formula, symmetry, system, method, remark, result
clean Ru(0001) surface, -, "C atom (in CO; bonded to O, and to Ru of the surface) of the adsorbed product of the step Ni(CO)4 → Ni(CO)3* + CO*, at a coverage of 0.99/nm²", r2SCAN+rVV10, the product may have lower forms, bond length d(C-O) 1.15 Å; d(C–Ru_surf) 1.88 Å; height z (z = 0 at the top heavy atom of the adsorbate-free surface) 2.0 Å
monoclinic HfO2, P21/c, "C on O's site next to S on O's site, charge +2, at a 3-fold site of O, C1 symmetry", r²SCAN, the structure may be metastable in r2SCAN, length of the defect's C-O bond 1.521 Å; total spin magnetic moment 0 Bohr magnetons
α-quartz SiO2, P3221, "C on O's site next to Mg on Si's site, charge 0, C1 symmetry", HSE06 at r2SCAN's lattice, the ground state's spin is unsure, length of the defect's C-O bond 1.353 Å
Mo(110) surface with a 1/2 ML (2×1) oxygen overlayer in threefold sites, -, "C atom (bonded to O and 2 C; one of 2 alike) of intact adsorbed acetylacetone (enol), at a coverage of 0.89/nm²", r2SCAN+rVV10, "at best metastable, as a reacted form is lower", bond length d(C-O) 1.30 Å; d_min(C–C) 1.39 Å; maximum bond distance r_max(C–C) 1.49 Å; height z (z = 0 at the top heavy atom of the adsorbate-free surface) 2.8 Å